First-principles data

At the PET-MAD-S 1.6 (machine-learned potential) level, a neutral copper antisite on the platinum site in BaCu2Pt3 [P6/mmm, No. 191] (36-atom cell, from the pure elements) shows a defect formation energy of 0.71 eV. At the PBEsol level, neutral helium at an interstitial site in BiInTi6 [Pm-3, No. 200] (32-atom cell, from the pure elements) shows a defect formation energy of 2.57 eV. At the r²SCAN+rVV10 level, the (100) surface of As2HfNi [P4/nmm, No. 129] (7.6 Å film) shows a surface energy of 1.56 J/m². According to HSE06, the (10-10) surface of SrPd2In [R-3m] (8.0 Å film) (remark: doubtful: it includes the strain energy of another functional's geometry) has a surface energy of 0.91 J/m². According to MACE-MPA-0 (machine-learned potential), palladium replacing aluminum in Al2C3Ti5 MAX phase (1 in 8) has a substitution energy of -0.13 eV. At the optB86b-vdW level, a neutral O interstitial in NaLuPd6O8 [Pm-3] (32-atom cell, from the pure elements) (remark: doubtful: it includes the strain energy of another functional's geometry) shows a defect formation energy of 2.33 eV. At the r²SCAN+D3(BJ) level, a neutral platinum-site vacancy (site 3 of 3) in Pt4Th3 [R-3, No. 148] (28-atom cell) shows a density of states within about 0.4 eV of the Fermi level of 0.648 states/eV per atom. At the r²SCAN level, CCa2GeNi6 [R-3m, No. 166] shows a density of states within about 0.4 eV of the Fermi level of 0.483 states/eV per atom. At the PBEsol level, the (110) surface of Zn2PAt [I-42d] (4.2 Å film) shows a surface energy of 0.38 J/m². According to HSE06, the (10-10) surface of Pt5Al [P-62m] (12.4 Å film) has a work function of 5.31 eV. At the r²SCAN level, BeHg9Mg2S6Te6 [Cm, No. 8] shows a volume of 29.1 Å³ per atom. According to PBEsol, CN4NbTi4 [R-3m, No. 166] has a density of states within about 0.4 eV of the Fermi level of 0.382 states/eV per atom.